Calculated properties

We ran GGA-PBEsol on LaGa₂Si₂ in P3̄m1, #164 and found that its density of states within about 0.4 eV of the Fermi level is 0.406 states/eV per atom.
We ran GGA-PBEsol on Co₃Pt₂Ni₃ in P4̄m2, #115 and found that its lattice constant a is 3.616 Å and its lattice constant c is 7.169 Å.